Calculated properties

surface reaction MoO2Br2(ads) + Si(ads) → MoO2Br(ads) + SiBr(ads) on Mo(111)
functional: rev-vdW-DF2
remark: this method missed its lab check; a reactant or product has no intact minimum
E_act vs. separately adsorbed reactants: 0.92 eV